r²SCAN run on Nb6As5P [P-62m] (remark: without LO-TO splitting) finished: ω_max(Γ) = 338 cm^-1
r²SCAN run on SrPb5Te6 [C2/m], at 1.5 GPa (remark: without LO-TO splitting) finished: ω_max(Γ) = 132 cm^-1